{"compound": "bcc In", "system": "(111)-oriented surface, slab thickness = 9.7 Å", "method": "DFT-r2SCAN", "remark": "doubtful", "density of states N(E) averaged over approximately E_F ± 0.2 eV [states/eV per atom]": 0.418}
{"compound": "Cd2Al5", "space_group": "#139", "system": "Li(Cd), 1 out of 10", "method": "DFT-PBEsol", "substitution energy E_sub [eV]": -0.87}
{"compound": "MoAsBr", "space_group": "R3m", "system": "sheet, 1 layer", "method": "DFT (LDA)", "remark": "doubtful", "conduction band minimum below the vacuum level [eV]": 5.39}
{"compound": "Ta3Ge4Si2", "space_group": "C222", "system": "(001) surface, 6.7 Å film", "method": "DFT-PBE", "work function φ [eV]": 4.41}
{"compound": "TaGeSi", "space_group": "P3212", "method": "DFT-PBEsol", "density of states N(E) averaged over approximately E_F ± 0.2 eV [states/eV per atom]": 0.356}
{"compound": "Sn4S5Te2Se", "space_group": "Cm", "method": "SevenNet-l3i5 (machine-learned potential)", "formation energy from the elements [eV per atom]": -0.27}
{"compound": "K3TaNbSbO9", "space_group": "#38", "method": "DFT-PBEsol", "remark": "doubtful", "harmonic average of the effective mass of holes over crystal directions [mₑ]": 1.331}
{"compound": "ullmannite (NiSbS)", "system": "S(Sb)⁰, 24 atoms/cell", "method": "DFT (LDA)", "density of states N(E) averaged over approximately E_F ± 0.4 eV [states/eV per atom]": 0.518}
{"compound": "Cr2F3Cl3", "system": "nanosheet", "method": "PBE+U", "highest spin moment of any atom [Bohr magnetons]": 3.015}
{"compound": "MgZnGe2O6", "space_group": "R3", "system": "neutral Zn vacancy, 40-atom cell, from the pure elements", "method": "MACE-MPA-0 (machine-learned potential)", "energy of formation [eV]": 4.51}
{"compound": "BiIn2SbTe6", "space_group": "#8", "system": "nanosheet, 1 monolayer", "method": "PBE+D3(BJ)", "remark": "doubtful", "ionization potential (IP) [eV]": 5.06}
{"compound": "MgTe", "space_group": "#181", "system": "V(Te)⁰, Mg-rich limit, 24-atom supercell", "method": "DFT-r2SCAN", "energy of formation [eV]": 2.11}
{"compound": "LiC", "space_group": "Immm", "system": "Ga substituting for C, under -1.5% of biaxial strain in the (100) plane, 1 in 16", "method": "DFT-PBE", "remark": "doubtful: the moment doesn't fit the electron count, so bands are partly filled on this k-mesh", "total spin magnetic moment of the cell [Bohr magnetons]": 0.778, "highest spin moment of any atom [Bohr magnetons]": 0.116}
{"compound": "ordered Mo0.25W0.75S2", "space_group": "#160", "system": "nanosheet, 1 monolayer", "method": "DFT-r2SCAN", "conduction band minimum below the vacuum level [eV]": 4.11}
{"compound": "In3NP2", "space_group": "#156", "system": "(11-20)-oriented surface, slab thickness = 5.9 Å", "method": "DFT-r2SCAN", "γ_surf [J m-2]": 0.68}
{"compound": "Sb2SeTe2", "space_group": "#160", "system": "nanosheet, 2-layer-thick film", "method": "r²SCAN+D3(BJ)", "cleavage energy [J m-2]": 0.39}